Simulation summary

PBEsol run on zinc metal (Zn) (#166) finished: D(E) averaged from about 0.2 eV below to about 0.2 eV above E_F = 0.314 states/eV per atom
LDA run on L11 CoPt (#166) finished: D(E) averaged from about 0.2 eV below to about 0.2 eV above E_F = 1.064 states/eV per atom, mean Fermi velocity ⟨v_F⟩ = 3.952 10⁵ m/s, spin polarization P close to the Fermi level = -61.33 %, maximum local spin moment = 1.819 Bohr magnetons; vs lab value: CoPt (CuAuI type, P4/mmm): ordered moment = 1.6 μB (for Co, atomically ordered)